Simulation summary

Compound & Space group & System & Functional & Remark & Result \\
\hline
amorphous mixed oxide of indium, gallium and zinc in the atomic proportions 2:3:1 & - & Ga atom (neighbours O at 1.78, 1.80, 1.91 and 1.93 Å; nearest metal Ga at 2.95 Å; 4.72 Å from the defect) at an O vacancy (charge +1; the missing O was bonded to 1 In and 2 Ga; nearest metals Ga at 1.7 Å, In at 2.1 Å, Ga at 2.6 Å, Ga at 2.6 Å and Ga at 3.4 Å) & r2SCAN & a learned potential made the glass; this form is never the stable one in HSE06 & net s spin on the atom (in its PAW sphere) 0.004 electrons; net p spin on the atom (in its PAW sphere) 0.004 electrons; net d spin on the atom (in its PAW sphere) 0.001 electrons \\
the gas-phase ligand exchange MoO2Br2 + Al(C2H5)3 → MoO2(C2H5)Br + Al(C2H5)2Br & - & - & PBE0-D3(BJ)//ωB97X-D3(BJ) & not checked against measurements & activation enthalpy at 298 K (from separated reactants, singlet path) -45.8 kJ/mol \\
gas-phase reaction SnMe3(iPr) → SnHMe3 + propene & - & - & r²SCAN-D4//PBE0-D3(BJ) & not checked against measurements & activation enthalpy at 298 K (one step) 305.2 kJ/mol \\
appearance of F⁺ from gaseous MoOF under electron impact (co-products: MoO + 2 e⁻) & - & - & PBE0-D3(BJ)//ωB97X-D3(BJ) & not checked against measurements & thermochemical threshold energy at 0 K 23.28 eV \\
amorphous HfO$_{2}$ with 6.7 OH per 100 Å² of surface & - & reaction Hf(NMe2)4 → HfC8H24N4(H)* (in which the surface's O-H bond parts, with what it took from the surface in brackets; Hf(NMe2)4 = tetrakis(dimethylamido)hafnium), 1.19 nm² surface unit cell & rev-vdW-DF2//r²SCAN+rVV10 & r2SCAN+rVV10 missed its lab check on barriers; from a constrained structure, not a true saddle; one patch of a glass that a learned potential made & transition-state energy (relative to the separated reactants) -1.87 eV \\
ZrO$_{2}$ in the tetragonal P42/nmc structure with Mn replacing 3.12% of the cations, charge-balanced by vacancies on 1.56% of the O sites & - & zero stress, one Zr$_{31}$MnO$_{63}$ special quasirandom structure (SQS) & r²SCAN+rVV10 & not checked against measurements & shortest edge of the pseudocubic cell 5.083 Å; middle edge of the pseudocubic cell 5.083 Å; longest edge of the pseudocubic cell 5.188 Å \\
P at the [1$\bar{1}$0] Σ11 (332) symmetric tilt grain boundary in bcc Mo & - & one solute per 0.93 nm² of boundary area & RPBE & only its sign in r2SCAN was checked against measurements & Rice-Wang change in the work of separation per solute atom (negative if embrittling) (solute at its most stable site on either fracture surface) -1.18 eV \\
an O vacancy near the interface of amorphous HfO2 on amorphous InGa3Zn2O8 & - & 0.7 Å into the amorphous InGa3Zn2O8 from interface 1, total charge 0, reaction: the O vacancy + H2 → 2 H on its cations & r²SCAN+rVV10 & one path at one site in one model; an end point may not be fully relaxed; the products have a lower arrangement; not checked against measurements & energy of the final state relative to the neutral site alone and H2 in the gas 1.18 eV \\
CuAl2 & I4/mcm & Pd on Cu's site & PBEsol + defect scattering theory & not checked against measurements & residual resistivity in the dilute limit (averaged over directions) 1.17 μΩ cm per at.% \\
the Σ61 (650)[001] symmetric tilt grain boundary in fcc Ir & - & - & r2SCAN & - & radius of the largest interstitial hole, to the nearest nucleus 2.13 Å \\
thermally activated (plasma-free) ALD of TaSi$_{2}$ on TaSi$_{2}$(10$\bar{1}$2) with Si termination, half-cycles in the order Ta(CH$_{3}$)$_{3}$Cl$_{2}$, SiH$_{3}$N(CH$_{3}$)$_{2}$ & - & doses: 10 Pa for 2 s then 100 Pa for 10 s, with 5 s purges & a mean-field microkinetic model on rev-vdW-DF2 (worse than guessing on published processes) & this model missed its lab check; the model has no sink for the precursor's carbon, so any that stays limits growth; saturation is unsure, as dense layers rebuild the surface; no growth of TaSi2, with solid SiC favoured; that may be false, as this functional puts deposition too far uphill & net Si growth per cycle (100 °C) 0.00 atoms/nm²; net Ta growth per cycle (100 °C) 0.00 atoms/nm²; net Si growth per cycle (300 °C) 0.00 atoms/nm²; net Ta growth per cycle (300 °C) 0.00 atoms/nm²; net Si growth per cycle (400 °C) 0.00 atoms/nm²; net Ta growth per cycle (400 °C) 0.00 atoms/nm² \\
cell of 8 TiO$_{2}$ units in the α-PbO$_{2}$ structure with 2 Ti exchanged for Y and 2 O for Cl & - & most stable of the configurations tested, unstressed & r²SCAN+rVV10 & this method missed its lab check; the α-PbO2-type cell is probably only metastable; the α-PbO2-type cell is partly reconstructed; these methods wrongly put other TiO2 phases below rutile; the α-PbO2-type cell's phonons weren't tested & energy relative to the rutile phase -77.8 meV per formula unit \\
gas-phase reaction SiMe3(OiPr) → SiHMe3 + Me2CO & - & - & ωB97M(2)//PBE0-D3(BJ) & not checked against measurements & reaction enthalpy at 298 K 153.6 kJ/mol \\
non-crystalline In-Zn oxide of metal composition In:Zn = 1:2 & - & Zn atom (bonded to 3 O; 2.83 Å from the defect) at an O vacancy holding one H (charge -1; as H on metal; the missing O was bonded to 1 In and 3 Zn; nearest metals In at 1.9 Å, Zn at 1.9 Å, Zn at 2.3 Å, Zn at 2.4 Å and Zn at 3.6 Å) & r2SCAN & not checked against measurements; a learned potential made the glass; it may ionize in a larger cell; metals trap two of the electrons, and in HSE06 such forms are almost never as stable as charge +1; without the cell's charged background, about 0.2 eV higher per unit of positive charge; with the core hole its sign may differ & initial-state Zn 1s binding-energy shift (relative to its element's mean in the defect-free film) 0.84 eV; initial-state Zn 1s binding-energy shift (relative to the same atom without the defect) 0.07 eV \\
the gas-phase dissociation Si(NMe2)2(OiPr) → Si(NMe2)2 + OiPr & - & - & ωB97M-V//ωB97X-D3(BJ) & not checked against measurements & bond dissociation energy at 0 K 2.84 eV \\
amorphous In-Ga-Zn oxide (In:Ga:Zn = 2:1:1) & - & Ga atom (neighbours O at 1.85, 1.92, 1.92 and 1.95 Å; H at 1.90 Å; nearest metal In at 2.99 Å; 1.9 Å from the defect) at interstitial H (charge -1; as H on metal; nearest metals Ga at 1.9 Å, In at 2.0 Å, Zn at 2.5 Å, In at 3.0 Å and In at 3.1 Å) & LAK on r²SCAN geometries & such values missed their lab check; a learned potential made the glass; usually not the lowest form at this charge & quadrupole coupling C_Q of ⁷¹Ga 9.1 MHz; field-gradient asymmetry η 0.61 \\
cyclo[C(CH2CH3)(SiI2)CHCHCHCH] adsorbed on Ni/Si-terminated NiSi(010) (axes b < a < c) & - & - & r²SCAN+rVV10//rev-vdW-DF2 & the same calculation in rev-vdW-DF2 missed its lab check; some starts fell apart, so it may be short-lived & formation energy (against CH4(g), SiH4(g), HI(g) and H2(g)) 2.89 eV \\
H at the interface of a Σ13 (320)[001] symmetric tilt bicrystal of fcc Cu & - & interstitial site, solute coverage 4.34 atoms/nm² & r²SCAN + Landauer transport & this method missed its lab check on pure metals' clean boundaries; may not be converged & specific resistance added to the clean boundary's 0.076 fΩ m²; specific resistance 0.193 fΩ m²; mean electron reflection probability 18.4 %; Landauer conductance per area 0.9516 ×10¹⁵ S/m² \\
Si(100)-(2×1), with one H on each dimer atom & - & band of the symmetric Mo-Cl stretch of Cl bonded to Mo (mixed with the motion of the slab's own bonds; one mode per cell) at the reacting site after the step Si-H* + MoCl5 → Si-MoCl4* + HCl, 1.2 nm² cell & rev-vdW-DF2 & not checked against measurements; the product may have lower forms; less sure, as it couples to atoms that were held & infrared intensity (per cell, field normal to the surface) 17 km/mol \\
zinc-blende GeSi & - & nitrogen interstitial (N$_\text{i}$), ordered approximant, net defect charge -1 e, e-ph scattering omitted & r²SCAN + T-matrix and Boltzmann transport & this method missed its lab check on dopants that give free carriers; the real, disordered material conducts heat much less well & threshold defect concentration (lowering the lattice thermal conductivity at 300 K by 10%) 3.9e+18 cm⁻³; threshold defect concentration (lowering the lattice thermal conductivity at 300 K by 50%) 5.7e+19 cm⁻³ \\
Ge(100)-2×1 surface saturated with H–Ge–Ge–OH dimers, all oriented the same way within a row & - & adsorbed product of the step O-H* + Hf(NEtMe)4 → O-Hf(NEtMe)3* + HNEtMe, coverage 0.78 × 10¹⁴ cm⁻² & r²SCAN on r²SCAN+rVV10 geometries & the product may have lower forms & shift of the vacuum level by the adsorbate (relative to the adsorbate-free surface) -0.44 eV \\
H-terminated 4H-SiC(0001) & - & reaction Al(CH3)3(g) + H* → Al(CH3)2* + CH4(g) (exchange with a surface group; the two bonds swap partners) at a surface Si atom, surface cell area 0.98 nm² & transition-state theory on ωB97M-V//r²SCAN+rVV10 & not checked against measurements & log10 of the rate of crossing the barrier in s⁻¹ (from the gas at 1 Torr, per free site, 1100 °C) -5.7; log10 of the rate of crossing the barrier in s⁻¹ (from the gas at 1 Torr, per free site, 1350 °C) -4.7; log10 of the rate of crossing the barrier in s⁻¹ (from the gas at 1 Torr, per free site, 1600 °C) -4.0; log10 of the rate constant of crossing the barrier in s⁻¹ (from the adsorbed state, 1100 °C) 4.0; log10 of the rate constant of crossing the barrier in s⁻¹ (from the adsorbed state, 1350 °C) 5.1 \\
gas-phase dissociative ionization e⁻ + iPrNH2 → CH3CH(CH2)NH2 + H⁺ + 2 e⁻ & - & parent molecule: isopropylamine & ωB97M-V//ωB97X-D3(BJ) & - & thermochemical threshold energy at 0 K 17.78 eV \\
Ge dangling bond back-bonded to three Ge atoms near the GeO$_{2}$/Ge(001) interface & - & 0.9 Å into the Ge from interface 1, total charge 0, reaction: Ge-H + H2O → Ge-OH + H2 & RPBE + transition-state theory with a kT/h prefactor & one path at one site in one model; not checked against measurements & log10 of the zero-point-corrected forward rate per second (at 125 °C) -7.4; log10 of the zero-point-corrected forward rate per second (at 400 °C) 1.2 \\